DFT results

triclinic SnSi$_5$C$_3$Ge$_3$ (P1, no. 1), Sb$_\text{Ge}$ defect (site 1 of 3), 1 in 6 by PBE -> density of states N(E) averaged over approximately E$_F$ ± 0.4 eV 0.170 states/eV per atom
trigonal Ti$_3$CN$_2$ (P$\bar{3}$m1, no. 164), Sn$_\text{Ti}$ defect (next to 3 C and 3 N), 1 in 12 by PBE -> density of states N(E) averaged over approximately E$_F$ ± 0.4 eV 0.366 states/eV per atom
trigonal Hf$_2$SSe$_2$Te (P3m1, no. 156), neutral V$_\text{Se}$ defect (site 1 of 2), 24-atom cell by r²SCAN+D3(BJ) -> density of states N(E) averaged over approximately E$_F$ ± 0.4 eV 0.282 states/eV per atom
monoclinic Zr$_4$HfC$_2$N$_3$ (Cm, no. 8), F$_\text{C}$ defect (site 1 of 2), 1 in 6 by PBEsol -> density of states N(E) averaged over approximately E$_F$ ± 0.4 eV 0.273 states/eV per atom
tetragonal AuCuAl$_4$ intermetallic (I422, no. 97), neutral Cu$_\text{Al}$ defect, 24-atom cell by PBEsol -> density of states N(E) averaged over approximately E$_F$ ± 0.4 eV 0.361 states/eV per atom
W2GeSi3 (Cm) by LAK -> density of states N(E) averaged over approximately E$_F$ ± 0.4 eV 0.112 states/eV per atom
orthorhombic hafnium vanadium nitride Hf$_3$VN$_4$ (Cmmm, no. 65), C$_\text{N}$ defect (next to 5 Hf and 1 V), 1 in 16 by PBEsol -> density of states N(E) averaged over approximately E$_F$ ± 0.4 eV 0.366 states/eV per atom, spin polarisation in the vicinity of the Fermi level 4.59 %, cell spin magnetic moment 4.283 μ_B, largest atomic spin magnetic moment 1.065 μ_B
tetragonal strontium titanium niobium oxide Sr$_2$TiNbO$_6$ (I4/m, no. 87), La$_\text{Sr}$ defect, 1 in 6 by PBEsol -> density of states N(E) averaged over approximately E$_F$ ± 0.4 eV 0.249 states/eV per atom